## amorphous InGaZnO4 of low density (5.53 g/cm³), O atom (bonded to 3 In and 1 Zn; 3.78 Å from the defect) at interstitial H (charge +1; as a hydroxyl; nearest metals Zn at 2.4 Å, In at 2.6 Å, In at 2.7 Å, Ga at 2.9 Å and In at 3.4 Å)
LAK on r2SCAN geometries results
remark: such values missed their lab check; a learned potential made the glass; includes a lasting rearrangement of the glass
electric quadrupole coupling constant C_Q of the O-17 nucleus: 2.01 MHz

## amorphous SiO2 with a surface F coverage of 4.1 nm⁻², band of the Si-F stretch of F bonded to Si (mixed with the motion of the slab's own bonds; 4 modes per cell), simulation cell of 1.5 nm²
r2SCAN+rVV10 results
remark: such values missed their lab check in r2SCAN+rVV10; one small patch, and a learned potential made the glass
ω_harm (intensity-weighted mean): 961 cm⁻¹